First-principles data

HSE06 with spin–orbit coupling gives electrons in the conduction band of Nb6O16Sr [Amm2, #38] a Seebeck coefficient at 900 K (doping 1e+18 per cm³) of -692 μV/K, a Seebeck coefficient at 900 K (doping 1e+19 per cm³) of -494 μV/K, a Seebeck coefficient at 900 K (doping 1e+20 per cm³) of -297 μV/K and a Seebeck coefficient at 900 K (doping 1e+21 per cm³) of -114 μV/K.
r2SCAN with spin–orbit coupling gives hole carriers in hexagonal Br3La a Seebeck coefficient at 900 K (doping 1e+18 per cm³) of 757 μV/K, a Seebeck coefficient at 900 K (doping 1e+19 per cm³) of 559 μV/K, a Seebeck coefficient at 900 K (doping 1e+20 per cm³) of 362 μV/K and a Seebeck coefficient at 900 K (doping 1e+21 per cm³) of 172 μV/K.